Calculated properties

amorphous SiO2 with 4.1 OH per nm², band of the skeletal bend at CH bonded to two C (mixed with the C-C stretch of CH bonded to two C; skeletal bend at C bonded to two C and Si; the highest in wavenumber of 3 such; one mode per cell) at the reacting site after the step O-H* + SiPh(OMe)3 → O-SiPh(OMe)2* + MeOH, 1.5 nm² cell; PBEsol (remark: such values missed their lab check in r2SCAN+rVV10; one small patch, and a learned potential made the glass; the product may have lower forms); harmonic wavenumber 990 cm-1
OH-covered monoclinic HfO₂(-111) (2.3 terminal OH nm⁻², 2.3 bridging OH nm⁻²), gain peak (mostly the umbrella of CH3 bonded to Si) in the infrared difference spectrum (after less before, reacting groups only, field normal to the surface, 20 cm-1 line width) of the step O-H* + SiMe3Cl → O-SiMe3* + HCl, cell covering 1.3 square nanometres; r²SCAN+rVV10 (remark: such values missed their lab check in r2SCAN+rVV10; the product may have lower forms); harmonic wavenumber 1268 cm-1
β-Si3N4(0001) with 6.0 NH2 and 6.0 NH per nm², band of the antisymmetric Si-N stretch of N bonded to Hf and two Si (one mode per cell) at the reacting site after the step N-H* + Hf(OMe)4 → N-Hf(OMe)3* + MeOH, 1.5 nm² cell; r²SCAN+rVV10 (remark: such values missed their lab check in r2SCAN+rVV10; the product may have lower forms); harmonic wavenumber 1081 cm-1; harmonic wavenumber with deuterium substituted for hydrogen 1082 cm-1
Cl-covered Si(001)-2×1, band of the antisymmetric Si-Cl stretch of Cl bonded to Si (2 modes per cell) at the reacting site after the step SiCl2(g) + Cl* → SiCl3* (at a surface Ge atom next to Ge), 2.4 nm² cell; r²SCAN+rVV10 (remark: the product may have lower forms); intensity-weighted mean harmonic frequency 591 cm-1
gaseous As(OH)⁻, doublet, anion of: hydroxoarsenic; ωB97X-D3(BJ); harmonic frequency 1 of 3 (lowest to highest) 575 cm-1; harmonic frequency 2 of 3 (lowest to highest) 940 cm-1; harmonic frequency 3 of 3 (lowest to highest) 3908 cm-1
gaseous Mo(N2), name: (dinitrogen)molybdenum; ωB97X-D3(BJ); harmonic frequency 1 of 3 (lowest to highest) 15 cm-1; harmonic frequency 2 of 3 (lowest to highest) 60 cm-1; harmonic frequency 3 of 3 (lowest to highest) 2493 cm-1
Ge(100)-2×1 saturated with one OH and one H per dimer (OH groups aligned on one side of the row), band of the Ge-O stretch of O bonded to Ge and Hf (mixed with the Hf-O stretch of O bonded to Ge and Hf; one mode per cell) at the reacting site after the step O-H* + HfCl4 → O-HfCl3* + HCl, cell covering 1.3 square nanometres; rev-vdW-DF2 (remark: the product may have lower forms); harmonic wavenumber 442 cm-1
HfZrO4 (space group Pc), Sc on Hf's site next to interstitial H, polar orthorhombic phase, Hf and Zr in alternate (001) planes, charge -2, C1 symmetry, local vibrational mode: the 3rd highest of 3; r²SCAN; harmonic wavenumber 1089 cm-1; harmonic wavenumber with deuterium substituted for the hydrogen atom of the defect 823 cm-1
4H-carborundum, O interstitial neighboring substitutional O on the C site (Oᵢ–O_C), 4H polytype, charge 0, C1 but nearly Cs symmetry, local vibrational mode: the 3rd highest of 3, mostly of atoms other than the defect's O and O, in a phonon gap; HSE06 at r²SCAN's lattice (remark: its lab check passed, but had no case like this); harmonic wavenumber 651 cm-1
alpha-aluminium oxide (space group R-3c, #167), substitutional Mg on the Al site neighboring substitutional C on the Al site (Mg_Al–C_Al), charge 0, C1 symmetry, local vibrational mode: the 2nd highest of 3; HSE06 at r²SCAN's lattice (remark: its lab check passed, but had no case like this); harmonic wavenumber 1405 cm-1
InGaZnO₄ (indium gallium zinc oxide) (space group P2/m, #10), substitutional Si on the Ga site neighboring substitutional N on the O site (Si_Ga–N_O), Ga and Zn ordered in rows, charge +1, C1 symmetry, local vibrational mode: the 4th highest of 4; r²SCAN (remark: its lab check passed, but had no case like this); harmonic wavenumber 759 cm-1; harmonic frequency with the defect's ²⁸Si replaced by ³⁰Si 753 cm-1; harmonic frequency ω with nitrogen-15 substituted for the defect's nitrogen-14 atom 753 cm-1; harmonic vibrational frequency with ¹⁸O substituted for ¹⁶O at an O site 1.69 Å from the defect Si atom 737 cm-1
fluorinated MgO(111), with 13.1 bridging F per nm², band of the antisymmetric Mg-F stretch of F bonded to three Mg (mixed with the motion of the slab's own bonds; 15 modes per cell), cell covering 0.9 square nanometres; r²SCAN+rVV10 (remark: such values missed their lab check in r2SCAN+rVV10); intensity-weighted mean harmonic frequency 414 cm-1
bare AlN(10-10), band of the antisymmetric Al-N stretch of N bonded to three Al and Si (mixed with the skeletal bend at Al bonded to four N; one mode per cell) at the reacting site after the step SiMe3(NMe2) → SiMe3* + NMe2*, cell covering 0.9 square nanometres; rev-vdW-DF2 (remark: the product may have lower forms); harmonic wavenumber 638 cm-1